## hydroxylated Al2O3(0001) of the α phase, with 15.3 bridging OH groups per nm², reaction O-H* + O-Al(OH)2* → (O)2Al(OH)* + H2O (condensation; following O-H* + AlMe3 → O-AlMe2* + CH4 and then O-AlMe2* + H2O → O-AlMe(OH)* + CH4 and then O-AlMe(OH)* + H2O → O-Al(OH)2* + CH4; the grafted Al is bonded to one O and one OH of the surface), in-plane supercell area of 1.37 nm²
HSE06-D3(BJ)//r2SCAN+rVV10 results
calculated thin-slab band gap including surface states before the reaction: 5.74 eV
E_HOMO − E_vac of the slab before the reaction step: -6.51 eV
slab LUMO energy relative to vacuum before the reaction step: -0.77 eV
calculated electronic gap of the thin slab model with its surface states in the TS structure: 5.87 eV
calculated final-state band gap E_g of the thin slab (with surface states, without any gas-phase product): 5.82 eV
highest occupied orbital energy E_HOMO of the reacted slab (vacuum level at zero, any gaseous product desorbed): -6.71 eV

## hydroxylated m-HfO2(-111) with 2.3 terminal and 2.3 bridging OH groups per nm², band of the C-H stretch of CH2 bonded to C and Ga (mixed with the C-H stretch of CH3 bonded to C; the higher in wavenumber of 2 such; one mode per cell) at the reacting site after the step O-H* + GaEt3 → O-GaEt2* + C2H6, in-plane cell area of 1.3 nm²
PBEsol results
remark: the product may have lower forms
d_avg of the bonds involved in the stretching mode: 1.106 Å

## cubic Zn3MgSe4 (space group P-43m, No. 215), As on the Zn site, ordered alloy
r²SCAN results
number of unpaired electrons (q = +2): 1
number of unpaired electrons (q = +1): 0.0
number of unpaired electrons (q = 0): 1
number of unpaired electrons (q = -1): 0.0
local magnetic moment on the As atom in charge state +2, within its PAW sphere: 0.07 μ_B
local magnetic moment on the As atom in charge state 0, within its PAW sphere: 0.34 μ_B

## HBr adsorbed on Ge(100)-(2×1), with one SH and one H on each dimer, and every SH on the same side of the row, coverage 0.78 per nm², intact
r2SCAN+rVV10 results
energy cost of deforming the surface to its adsorbed geometry: 0.06 eV
adsorbate contribution to the deformation energy: 0.06 eV
interaction energy of the deformed adsorbate and surface: -0.47 eV
nonlocal dispersion contribution to the adsorption energy: -0.12 eV
adsorption ΔZPE: 0.03 eV
largest harmonic wavenumber of the adsorbed species: 1829 cm⁻¹